| crystal | space group | theory | average volume per atom [Å³/atom] |
|---|---|---|---|
| Li₃LuBi₂ | P3̄m1 | r²SCAN | 22.1 |